Within DFT (r2SCAN), TiHfCN [P4/mmm] (+1% biaxial strain in the (001) plane) is found to have an average DOS within approximately ±0.2 eV of the Fermi level of 0.299 states/eV per atom, an average Fermi velocity of 6.710 10⁵ m/s, an energy difference ΔE with respect to the unstrained lattice of 4.022 meV/atom and an average in-plane normal stress (+ tensile, − compressive) of 5.699 GPa.